## bare Mo(110) slab, Si(NCO)4 adsorbed on a full inhibitor layer of butanethiol (bound by BuSH → C4H9S* + ½ H2; 5.9 per nm²), less one molecule per cell,, 1.54 nm² supercell
rev-vdW-DF2//r2SCAN+rVV10 results
remark: not checked against measurements
adsorption energy of the intact molecule, negative when bound: -0.47 eV

## 0.25 ML O(hcp)/Ru(0001) in the (2×2) phase, tetrakis(dimethylamido)hafnium adsorbed on a full inhibitor layer of (dimethylamino)trimethylsilane (bound by SiMe3(NMe2) → SiC3H9* + C2H6N*; 1.1 per nm²), 1.76 nm² supercell
optB88-vdW//r2SCAN+rVV10 results
remark: not checked against measurements
adsorption energy of the intact molecule, negative when bound: -1.18 eV